Simulation summary

NiAl$_4$GeO$_9$ (1$\bar{2}$1) (P$\bar{1}$, no. 2)
functional: r²SCAN+U
surface energy γ: 1.71 J m-2

CrZr$_{31}$O$_{15}$N$_{33}$ (P1, no. 1)
functional: r²SCAN
formation energy with respect to competing phases: 32 meV/atom

Na$_3$LiMo$_6$Se$_8$ (001) (P$\bar{1}$, no. 2)
functional: r²SCAN
IP: 3.42 eV

Hf$_3$SiC$_2$ (10$\bar{1}$0) (P6$_3$/mmc, no. 194)
functional: r²SCAN
surface energy γ: 2.06 J m-2

InOCl (Pmmn, no. 59)
functional: r²SCAN+rVV10
formation energy: -1.72 eV/atom

TaMoSb$_3$S$_4$ (001) (P$\bar{1}$, no. 2)
functional: r²SCAN+D4
surface energy γ: 0.13 J m-2

CaThGe$_2$ (Cmcm, no. 63)
functional: r²SCAN
mean atomic volume: 26.6 Å3/atom

Pb$_2$ZrTiO$_8$ (P2/c, no. 13)
functional: DD-RSH-CAM with spin-orbit coupling
calculated bandgap difference (lowest direct − fundamental, DD-RSH-CAM): 0.15 eV